Mo-for-Al substitution at the Σ3 (112)[1-10] STGB of L1₂-ordered Al3Sc, 0.61 solute atoms/nm² by LAK + Landauer transport (remark: the same calculation in r2SCAN missed its lab check on pure metals' clean boundaries; may not be converged) → specific resistance added to the clean boundary's -0.020 fΩ m², specific resistance 1.75 fΩ m², mean electron reflection probability 49.6 %, Landauer conductance per area 0.2830 ×10¹⁵ S/m²
pristine Pt(111), Cl atom (bonded to 3 Pt of the surface; one of 2 alike) of the adsorbed product of the step WCl4* → WCl3* + Cl* (earlier: WCl5 dissociates at its bond to Cl), 0.94 nm⁻² coverage by r2SCAN ΔSCF on r2SCAN+rVV10 geometries (remark: not checked against measurements; the program warned about the relaxation's electronic state; the product may have lower forms) → core-level Cl 2p3/2 binding-energy shift (relative to Cl bonded to H in gaseous HCl, after adding the adsorbate-free surface's work function) -3.31 eV, initial-state part of the Cl 2p3/2 shift (relative to Cl bonded to H in gaseous HCl, after adding the adsorbate-free surface's work function) 1.59 eV, final-state (screening) part of the Cl 2p3/2 shift (relative to Cl bonded to H in gaseous HCl, after adding the adsorbate-free surface's work function) -4.90 eV
transfer of one chlorine atom from SiHCl3* to the surface, leaving SiHCl2*, on Co/Si-terminated CoSi(100) with Si preadsorbed at an areal density of 13.7 nm⁻², surface cell area 1.17 nm² by optB88-vdW//rev-vdW-DF2 (remark: the same calculation in rev-vdW-DF2 missed its lab check on clean surfaces' barriers; the saddle is mainly another motion than the bond's breaking; it binds differently on the clean surface) → energy of the transition state less that on the clean surface, both relative to the gas 1.05 eV
unpassivated a-InGaZnO4, one impact of a neutral 25 eV Ar atom, incident along the normal, aimed at a point 0.1 Å from the middle of the widest gap between the top atoms, trajectory axis 1.13 Å from O sitting 1.8 Å below the top and 1.83 Å from Zn sitting 2.4 Å below the top, slab temperature 0 K, at maximum force on the projectile by PBEsol on r2SCAN geometries (remark: not checked against measurements; one trajectory, not a mean; a learned potential made the glass) → potential energy (relative to the slab at rest and the projectile far away) 12.87 eV
Si(111) surface with each topmost Si atom capped by a single OH, etch step (*Si)3Si(OH) + HF(g) → (*Si)2SiF(OH) + *SiH (HF breaking the Si-Si back bond), 1.15 nm² surface cell by r2SCAN+rVV10 → zero-point correction to the activation barrier (from the adsorbed state) -0.15 eV, zero-point correction to the transition-state energy (relative to the separated reactants) -0.07 eV, zero-point correction to the adsorption energy before reaction 0.08 eV, zero-point correction to the reaction energy (from the separated reactants to the product) 0.05 eV
Si vacancy with added 4 H near the interface of pseudomorphic Si0.5Ge0.5 on Si(001), 3.4 Å on the silicon side of interface no. 1 by HSE (remark: one site in one model; shallow levels aren't counted) → stable charge across the gap of Si0.5Ge0.5 0.00 e
Ga-Zn-O in the amorphous phase (Ga:Zn at. ratio 1:2), Zn atom (bonded to 4 O; 3.33 Å from the defect) at an O vacancy with one H 3.9 Å away (charge -1; as H on metal; the missing O was bonded to 1 Ga and 3 Zn; the metals nearest to the vacant site are Zn at 1.5 Å, Zn at 1.6 Å, Zn at 1.8 Å, Zn at 2.0 Å and Zn at 3.3 Å) by LAK on r2SCAN geometries (remark: such values missed their lab check; a learned potential made the glass; metals trap two of the electrons, and in HSE06 such forms are almost never as stable as charge +1) → quadrupole coupling C_Q of ⁶⁷Zn 12.5 MHz
amorphous ZrSiO4, reaction Zr-O + NH3 → Zr-NH2 + H-O of one molecule with one Zr-O bond, at one 1.99 Å bond picked as typical, with the attacked Zr bonded to 6 O, and the leaving O to 3 Zr at angles of 107° and 119° to the bond by r2SCAN+rVV10 (remark: a learned potential made the glass) → computed gap of the cell at Γ (before the molecule comes) 4.34 eV, computed gap of the cell at Γ (with the molecule beside it, before it reacts) 3.97 eV